At the WC level, a neutral nickel antisite on the ruthenium site in Al4NiPt2Ru (I4/mmm, no. 139) (32-atom cell, from the pure elements) (remark: doubtful: it includes the strain energy of another functional's geometry) shows a formation enthalpy of 0.5 eV.
At the r2SCAN+SOC level, a neutral Sc-on-Ga antisite in Sc10Ga3Sb3 (P-62m) (32-atom cell, from the pure elements) (remark: doubtful: it includes the strain energy of another functional's geometry) shows a formation enthalpy of 2.9 eV.
According to r2SCAN+SOC, a neutral sulfur monovacancy (site 2 of 4) in HgCdSSe (Cm, no. 8) (32-atom cell, from the pure elements) (remark: doubtful: it includes the strain energy of another functional's geometry) has a formation enthalpy of 1.7 eV.
According to r2SCAN+rVV10, a neutral cobalt antisite on the nickel site in Ga6Ni2Co (P-3m1, no. 164) (36-atom cell, from the pure elements) has a formation enthalpy of 0.6 eV.